Relaxed structures from a DFT study of S on Te's site at the Te core of the 30° Shockley partial in CdTe (F-43m)

They can include metastable forms and reference structures, such as a clean host or a free molecule. Learned potentials proposed many of the starting structures, and made any amorphous part.

The defect in the dipole's cell (Cd288STe287, charge +2), relaxed in r2SCAN:
576
Lattice="24.8616 -22.7179 1.0841 23.4425 22.7179 -1.3517 0 0 18.5481" pbc="T T T"
Cd 33.174 11.87 -0.699
Te 14.409 10.845 -0.632
Te 30.518 10.883 -0.573
Te 19.823 7.07 -0.455
Te 27.89 7.079 -0.454
Cd 30.545 8.055 -0.54
Te 22.48 10.851 -0.483
Cd 17.095 11.781 -0.532
Cd 25.158 11.802 -0.497
Te 17.121 14.638 -0.543
Te 25.172 14.642 -0.481
Cd 19.814 15.568 -0.477
Cd 27.847 15.609 -0.539
Te 27.899 18.446 -0.46
Cd 27.961 4.247 -0.35
Cd 22.504 8.009 -0.432
Te 19.882 18.417 -0.402
Cd 22.579 19.378 -0.397
Te 25.305 3.287 -0.314
Te 30.872 -0.52 -0.123
Cd 17.363 0.47 -0.094
Cd 25.495 0.457 -0.131
Cd 33.482 0.511 -0.13
Te 14.687 -0.471 0.021
Te 28.421 -4.28 0.075
Cd 31.099 -3.36 0.119
Cd 23.001 -3.317 0.056
Te 36.612 -4.215 0.211
Cd 14.941 -3.29 0.245
Te 33.912 -8.062 0.263
Cd 36.59 -7.097 0.34
Cd 12.348 -6.986 0.511
Te 12.261 -4.151 0.534
Cd 39.321 -3.381 0.605
Te 9.713 -8.025 0.684
Cd 7.133 -3.302 0.79
Te 47.616 -0.496 0.822
Te 7.412 -0.467 0.87
Te 39.586 -0.502 0.895
Cd 44.964 0.473 0.896
Cd 4.735 0.478 1.008
Te 4.93 3.308 1.323
Cd 39.957 4.376 1.302
Cd 7.645 4.218 1.354
Te 39.932 7.18 1.365
Te 7.684 7.068 1.473
Cd 37.226 0.757 1.56
Te 37.256 3.512 1.626
Cd 34.539 8.124 1.606
Te 34.53 10.939 1.606
Cd 10.383 7.969 1.675
Cd 13.064 11.801 1.676
Te 13.131 3.211 1.768
Te 15.772 7.049 1.792
Te 31.903 7.108 1.773
Te 18.444 10.845 1.792
Te 26.499 10.856 1.821
Cd 21.129 11.784 1.832
Cd 29.166 11.816 1.751
Te 21.15 14.631 1.841
Te 29.162 14.648 1.777
Cd 23.833 15.585 1.839
Cd 15.807 4.195 1.901
Cd 31.938 4.286 1.865
Te 23.863 7.072 1.89
Cd 18.455 7.995 1.856
Cd 26.533 8.02 1.862
Te 23.895 18.428 1.918
Cd 26.575 19.404 1.865
Te 21.273 3.297 1.984
Te 29.313 3.281 1.973
Cd 23.946 4.235 1.995
Te 18.807 -0.477 2.193
Te 26.861 -0.504 2.191
Te 34.865 -0.507 2.201
Cd 21.473 0.467 2.173
Cd 29.514 0.455 2.178
Cd 24.426 -18.453 2.429
Te 24.37 -4.263 2.373
Cd 18.974 -3.305 2.416
Cd 27.047 -3.339 2.379
Cd 13.327 0.397 2.371
Te 21.736 -19.416 2.499
Te 24.484 -15.616 2.52
Cd 27.172 -14.673 2.504
Te 27.183 -11.831 2.529
Te 29.852 -8.061 2.508
Te 21.776 -8.028 2.516
Cd 24.454 -7.099 2.481
Te 16.312 -4.255 2.542
Te 32.49 -4.28 2.453
Cd 35.178 -3.376 2.493
Cd 19.177 -14.614 2.6
Te 19.143 -11.792 2.628
Cd 21.825 -10.86 2.552
Cd 29.872 -10.911 2.558
Cd 16.393 -7.082 2.626
Cd 32.536 -7.141 2.57
Te 35.251 -11.885 2.678
Te 37.939 -8.049 2.674
Cd 13.756 -10.828 2.779
Te 13.716 -8.003 2.788
Cd 40.636 -7.147 2.856
Te 40.692 -4.281 2.921
Cd 11.039 -3.213 2.949
Cd 8.384 -7.102 3.021
Cd 43.406 -3.359 2.998
Te 8.405 -4.279 3.107
Te 43.595 -0.51 3.196
Cd 8.652 0.477 3.246
Cd 40.982 0.52 3.215
Te 3.335 -0.472 3.315
Cd 0.669 0.475 3.405
Te 41.192 3.324 3.606
Te 8.955 3.296 3.711
Cd 38.591 8.102 3.695
Te 11.147 -0.567 3.834
Te 35.904 7.204 3.912
Cd 33.172 11.836 3.939
Cd 11.689 4.11 4.016
Cd 35.857 4.407 3.958
Te 11.722 6.985 4.007
Te 14.403 10.836 4.006
Cd 14.396 7.974 4.095
Cd 30.544 8.04 4.095
Te 30.513 10.867 4.063
Cd 17.089 11.775 4.104
Cd 25.153 11.799 4.14
Te 17.114 14.632 4.094
Cd 27.829 15.601 4.098
Te 17.231 3.286 4.235
Te 33.286 3.309 4.191
Te 19.827 7.077 4.183
Te 27.888 7.073 4.18
Cd 22.508 8.011 4.204
Te 22.476 10.851 4.154
Te 25.157 14.638 4.157
Cd 19.806 15.564 4.158
Te 19.866 18.415 4.233
Te 27.87 18.438 4.182
Cd 22.557 19.379 4.235
Te 25.31 3.285 4.32
Cd 19.906 4.239 4.29
Cd 27.965 4.243 4.285
Te 22.854 -0.486 4.492
Te 30.865 -0.522 4.513
Cd 25.516 0.456 4.498
Cd 33.477 0.505 4.508
Cd 17.562 0.468 4.557
Te 25.741 -19.411 4.745
Cd 28.438 -18.462 4.724
Te 20.35 -4.258 4.722
Te 28.414 -4.281 4.709
Cd 23.019 -3.317 4.685
Te 14.934 -0.513 4.66
Cd 20.438 -18.431 4.822
Te 28.504 -15.62 4.822
Cd 23.158 -14.653 4.84
Cd 25.837 -10.883 4.844
Te 25.802 -8.043 4.804
Cd 20.429 -7.09 4.834
Cd 28.487 -7.126 4.818
Te 36.613 -4.212 4.848
Cd 31.094 -3.362 4.755
Te 20.473 -15.601 4.911
Cd 31.2 -14.699 4.871
Te 23.152 -11.817 4.87
Te 31.22 -11.847 4.885
Te 33.911 -8.056 4.902
Te 17.758 -8.038 4.925
Cd 15.014 -3.328 4.898
Cd 17.801 -10.864 4.955
Cd 33.91 -10.92 4.984
Cd 36.59 -7.095 4.976
Te 15.122 -11.8 5.067
Cd 12.411 -7.154 5.168
Te 12.384 -4.341 5.21
Cd 39.323 -3.378 5.24
Te 9.726 -8.062 5.32
Cd 7.097 -3.3 5.426
Te 47.59 -0.494 5.437
Te 39.593 -0.5 5.53
Cd 44.941 0.477 5.522
Te 7.229 -0.462 5.57
Cd 4.581 0.492 5.692
Cd 39.956 4.377 5.941
Te 4.887 3.317 5.977
Cd 7.598 4.243 6.017
Te 39.927 7.181 6.011
Te 7.667 7.084 6.127
Cd 37.229 0.752 6.197
Cd 34.535 8.099 6.244
Te 34.53 10.911 6.245
Te 37.255 3.508 6.263
Cd 10.375 7.965 6.304
Cd 13.061 11.801 6.311
Te 13.116 3.171 6.398
Te 15.762 7.029 6.425
Te 31.897 7.095 6.412
Te 18.435 10.835 6.429
Cd 29.162 11.798 6.386
Te 29.148 14.629 6.409
Cd 15.805 4.174 6.521
Cd 31.936 4.274 6.504
Te 23.868 7.075 6.527
Cd 18.446 7.985 6.492
Cd 26.538 8.017 6.499
Te 26.493 10.85 6.457
Cd 21.12 11.776 6.47
Te 21.135 14.623 6.478
Cd 23.816 15.576 6.477
Cd 26.534 19.39 6.5
Te 21.294 3.302 6.616
Te 29.309 3.276 6.612
Cd 23.963 4.242 6.631
Te 23.859 18.418 6.554
Te 26.855 -0.504 6.837
Te 34.865 -0.508 6.838
Cd 29.51 0.45 6.819
Cd 21.575 0.479 6.826
Te 18.93 -0.492 6.857
Te 24.369 -4.261 7.015
Cd 27.047 -3.339 7.018
Cd 13.572 0.414 6.963
Te 21.724 -19.414 7.135
Cd 24.412 -18.445 7.064
Cd 27.164 -14.666 7.138
Te 29.849 -8.057 7.146
Cd 24.452 -7.099 7.119
Te 32.488 -4.278 7.09
Cd 35.177 -3.376 7.13
Cd 19.044 -3.322 7.057
Te 24.476 -15.609 7.155
Cd 19.175 -14.616 7.239
Te 27.178 -11.825 7.165
Cd 21.821 -10.859 7.191
Cd 29.868 -10.908 7.199
Te 21.772 -8.026 7.159
Cd 32.534 -7.139 7.208
Te 16.399 -4.307 7.172
Te 35.248 -11.889 7.314
Te 19.139 -11.793 7.274
Te 37.937 -8.05 7.31
Cd 16.436 -7.132 7.267
Cd 13.785 -10.944 7.418
Te 13.786 -8.13 7.431
Cd 40.634 -7.147 7.493
Cd 8.375 -7.153 7.644
Te 40.688 -4.282 7.558
Cd 11.07 -3.53 7.57
Cd 43.401 -3.357 7.638
Te 8.37 -4.324 7.73
Te 43.598 -0.508 7.838
Cd 8.396 0.517 7.937
Cd 40.984 0.52 7.855
Te 3.214 -0.484 7.977
Cd 0.569 0.487 8.051
Te 41.188 3.324 8.247
Te 11.011 -0.686 8.26
Te 8.968 3.277 8.344
Cd 38.594 8.097 8.353
Cd 35.858 4.404 8.598
Te 11.716 6.975 8.635
Te 35.905 7.201 8.556
Te 14.399 10.833 8.64
Cd 33.167 11.816 8.575
Cd 11.726 4.105 8.673
Cd 14.393 7.971 8.725
Cd 30.543 8.032 8.735
Te 30.507 10.858 8.7
Cd 17.085 11.773 8.741
Te 17.11 14.63 8.731
Cd 27.818 15.576 8.734
Te 33.287 3.309 8.832
Te 19.83 7.079 8.817
Te 27.886 7.07 8.821
Cd 22.512 8.01 8.841
Te 22.473 10.849 8.791
Cd 25.151 11.79 8.778
Te 25.145 14.628 8.792
Cd 19.802 15.563 8.798
Te 27.832 18.412 8.808
Te 17.245 3.296 8.861
Cd 19.924 4.243 8.917
Cd 27.966 4.241 8.926
Te 19.86 18.413 8.873
Cd 22.55 19.379 8.884
Te 25.311 3.286 8.962
Cd 33.478 0.504 9.146
Te 15.021 -0.552 9.22
Te 22.863 -0.483 9.179
Te 30.865 -0.521 9.154
Cd 17.639 0.495 9.161
Cd 25.525 0.457 9.157
Te 28.413 -4.279 9.35
Cd 23.034 -3.315 9.336
Te 25.713 -19.404 9.387
Cd 28.405 -18.441 9.372
Te 25.8 -8.041 9.444
Te 20.366 -4.258 9.393
Cd 31.093 -3.361 9.393
Cd 20.433 -18.429 9.463
Te 28.49 -15.605 9.465
Cd 23.155 -14.65 9.48
Cd 31.189 -14.692 9.53
Te 23.15 -11.814 9.51
Te 31.216 -11.843 9.528
Cd 25.834 -10.882 9.484
Te 33.91 -8.059 9.538
Cd 20.438 -7.091 9.488
Cd 28.485 -7.125 9.458
Te 36.612 -4.213 9.485
Cd 15.089 -3.379 9.496
Te 20.47 -15.599 9.553
Cd 17.801 -10.865 9.606
Cd 33.91 -10.924 9.621
Te 17.767 -8.038 9.598
Cd 36.589 -7.096 9.614
Te 15.125 -11.806 9.754
Cd 12.434 -7.318 9.773
Te 12.502 -4.501 9.769
Cd 39.322 -3.379 9.879
Te 9.718 -8.082 9.953
Cd 7.056 -3.359 10.057
Te 47.579 -0.495 10.116
Te 7.056 -0.511 10.191
Te 39.595 -0.501 10.171
Cd 44.931 0.475 10.176
Cd 4.441 0.53 10.327
Te 4.885 3.328 10.607
Cd 39.957 4.376 10.586
Cd 7.618 4.216 10.667
Te 39.931 7.181 10.666
Cd 37.232 0.753 10.838
Te 7.669 7.06 10.767
Te 37.256 3.509 10.905
Cd 10.376 7.954 10.941
Cd 34.539 8.11 10.884
Te 34.532 10.924 10.888
Cd 13.06 11.795 10.948
Te 13.185 3.232 11.028
Cd 29.168 11.806 11.025
Te 29.161 14.639 11.041
Te 11.062 -0.681 11.091
Cd 31.938 4.28 11.144
Te 15.779 7.07 11.059
Te 31.901 7.102 11.053
Cd 18.467 8.005 11.13
Cd 26.536 8.019 11.138
Te 18.443 10.851 11.067
Te 26.498 10.853 11.095
Cd 21.129 11.784 11.11
Te 21.141 14.629 11.117
Cd 23.823 15.578 11.119
Cd 26.547 19.388 11.146
Cd 15.862 4.228 11.158
Te 23.866 7.074 11.166
Te 23.87 18.42 11.193
Te 21.281 3.302 11.258
Te 29.312 3.279 11.253
Cd 23.954 4.238 11.27
Te 18.851 -0.472 11.541
Te 26.862 -0.502 11.49
Te 34.867 -0.507 11.476
Cd 13.689 0.462 11.479
Cd 21.514 0.477 11.488
Cd 29.515 0.454 11.462
Cd 24.402 -18.442 11.713
Te 24.374 -4.261 11.668
Te 32.488 -4.279 11.726
Cd 19.034 -3.302 11.708
Cd 27.051 -3.337 11.662
Te 21.717 -19.415 11.776
Te 24.473 -15.607 11.796
Cd 27.16 -14.664 11.789
Te 27.177 -11.823 11.805
Cd 21.823 -10.859 11.835
Cd 29.868 -10.907 11.843
Te 29.849 -8.057 11.784
Te 21.777 -8.026 11.811
Cd 24.456 -7.098 11.763
Cd 32.534 -7.14 11.845
Te 16.379 -4.271 11.848
Cd 35.177 -3.376 11.767
Cd 19.176 -14.613 11.883
Te 35.248 -11.899 11.949
Te 19.141 -11.79 11.925
Te 37.936 -8.055 11.947
Cd 16.417 -7.101 11.917
Cd 11.089 -3.481 11.973
Cd 13.778 -10.894 12.093
Te 13.761 -8.075 12.136
Cd 40.633 -7.15 12.133
Te 40.688 -4.284 12.197
Cd 8.385 -7.124 12.281
Te 8.4 -4.293 12.34
Cd 43.401 -3.361 12.282
Cd 8.517 0.478 12.396
Te 43.595 -0.512 12.491
Cd 40.982 0.517 12.499
Te 3.24 -0.49 12.666
Cd 0.594 0.485 12.721
Te 41.191 3.32 12.889
Te 9.041 3.222 12.953
Cd 38.591 8.119 12.999
Cd 35.86 4.414 13.237
Te 35.907 7.211 13.196
Cd 33.177 11.86 13.21
Cd 11.777 4.108 13.325
Te 11.725 6.978 13.27
Te 14.402 10.837 13.279
Te 30.519 10.879 13.339
Cd 14.399 7.975 13.37
Cd 30.546 8.051 13.373
Te 22.48 10.851 13.429
Cd 17.089 11.776 13.382
Cd 25.157 11.799 13.416
Te 17.115 14.633 13.37
Te 25.166 14.639 13.429
Cd 19.808 15.563 13.439
Cd 27.841 15.6 13.37
Te 27.893 18.436 13.436
Te 17.223 3.297 13.508
Te 33.29 3.314 13.47
Te 19.827 7.073 13.457
Te 27.89 7.078 13.459
Cd 22.508 8.01 13.481
Te 19.871 18.414 13.513
Cd 22.565 19.374 13.526
Te 25.307 3.288 13.6
Cd 19.906 4.233 13.563
Cd 27.963 4.247 13.563
Te 22.839 -0.482 13.821
Te 30.872 -0.52 13.793
Cd 17.422 0.47 13.815
Cd 25.504 0.459 13.795
Cd 33.483 0.509 13.784
Te 14.749 -0.47 13.921
Te 25.726 -19.404 14.022
Cd 28.423 -18.45 14.023
Te 28.419 -4.278 13.99
Te 20.347 -4.247 14.044
Cd 31.098 -3.359 14.032
Cd 23.018 -3.315 13.98
Cd 20.434 -18.431 14.106
Te 28.497 -15.611 14.105
Cd 23.157 -14.651 14.124
Te 23.155 -11.816 14.15
Cd 25.837 -10.882 14.125
Te 25.806 -8.042 14.084
Cd 20.427 -7.08 14.129
Cd 28.489 -7.123 14.096
Te 36.612 -4.215 14.122
Cd 14.976 -3.3 14.111
Te 20.474 -15.601 14.193
Cd 31.2 -14.709 14.176
Te 31.22 -11.856 14.164
Cd 17.798 -10.843 14.249
Te 33.911 -8.062 14.173
Te 17.752 -8.016 14.245
Cd 36.589 -7.098 14.25
Cd 33.91 -10.926 14.255
Te 15.122 -11.781 14.412
Cd 12.382 -7.038 14.408
Te 12.319 -4.212 14.397
Cd 39.321 -3.382 14.517
Te 9.728 -8.034 14.59
Cd 7.117 -3.289 14.693
Te 7.353 -0.468 14.801
Te 39.591 -0.504 14.81
Te 47.591 -0.5 14.771
Cd 44.943 0.473 14.822
Cd 4.694 0.471 14.929
Te 4.933 3.303 15.231
Cd 39.958 4.379 15.223
Cd 7.67 4.155 15.291
Te 39.934 7.183 15.299
Te 7.691 7.019 15.392
Cd 37.232 0.757 15.477
Te 37.258 3.513 15.542
Cd 34.54 8.134 15.519
Te 34.531 10.95 15.523
Cd 10.379 7.96 15.573
Cd 13.061 11.798 15.586
Te 13.134 3.188 15.693
Te 15.768 7.041 15.698
Te 31.905 7.114 15.688
Te 18.444 10.841 15.704
Te 26.504 10.859 15.732
Cd 21.129 11.783 15.745
Cd 29.172 11.824 15.662
Te 29.172 14.657 15.681
Cd 15.806 4.186 15.805
Cd 31.939 4.291 15.779
Te 23.865 7.072 15.803
Cd 18.452 7.99 15.766
Cd 26.535 8.023 15.775
Te 21.153 14.63 15.753
Cd 23.837 15.583 15.753
Te 23.906 18.426 15.828
Cd 26.591 19.396 15.774
Te 21.27 3.297 15.898
Te 29.313 3.284 15.888
Cd 23.944 4.234 15.908
Te 26.862 -0.502 16.118
Te 34.869 -0.507 16.114
Cd 21.442 0.467 16.109
Cd 29.514 0.458 16.095
S 10.96 -0.675 16.16
Te 18.766 -0.466 16.154
Cd 13.22 0.363 16.241
Te 24.373 -4.262 16.302
Cd 18.963 -3.296 16.34
Cd 27.049 -3.336 16.298
Te 21.728 -19.417 16.413
Cd 24.415 -18.449 16.351
Te 24.479 -15.613 16.435
Cd 27.165 -14.668 16.427
Te 27.182 -11.827 16.442
Te 29.853 -8.058 16.42
Te 21.778 -8.026 16.442
Cd 24.457 -7.098 16.399
Te 32.492 -4.28 16.364
Cd 35.179 -3.376 16.405
Cd 19.178 -14.61 16.519
Cd 21.826 -10.858 16.471
Cd 29.871 -10.907 16.473
Cd 16.383 -7.053 16.549
Cd 32.538 -7.141 16.481
Te 16.292 -4.223 16.465
Te 35.249 -11.894 16.583
Te 19.145 -11.788 16.556
Te 37.937 -8.052 16.584
Cd 13.752 -10.796 16.714
Te 13.704 -7.967 16.74
Cd 11.018 -3.092 16.747
Cd 40.634 -7.148 16.77
Te 40.691 -4.282 16.834
Cd 8.393 -7.082 16.917
Cd 43.406 -3.362 16.917
Te 8.42 -4.257 16.991
Te 43.595 -0.514 17.127
Cd 8.927 0.395 17.135
Cd 40.982 0.515 17.134
Te 3.346 -0.481 17.253
Cd 0.683 0.474 17.337
Te 41.196 3.318 17.521
Te 9.044 3.225 17.621
Cd 38.586 8.137 17.618
Te 35.906 7.217 17.826
Cd 35.859 4.419 17.87
Te 11.731 7.018 17.913
Cd 11.741 4.159 17.952
Cd 14.412 7.985 18.006
Te 17.209 3.296 18.149
Te 33.29 3.316 18.103
Cd 19.894 4.228 18.202
Te 22.829 -0.485 18.419
Cd 28.451 -18.467 18.637
Te 25.751 -19.41 18.654
Cd 20.44 -18.434 18.74
Te 28.509 -15.624 18.734
Te 25.809 -8.045 18.718
Cd 28.491 -7.125 18.731
Te 20.328 -4.249 18.651
Te 20.478 -15.605 18.825
Cd 23.16 -14.654 18.758
Cd 31.208 -14.706 18.778
Te 31.223 -11.854 18.792
Te 23.159 -11.819 18.783
Cd 25.841 -10.884 18.76
Cd 20.419 -7.081 18.752
Cd 33.913 -10.927 18.892
Cd 17.794 -10.839 18.872
Te 17.743 -8.012 18.85
Te 15.112 -11.762 19.005
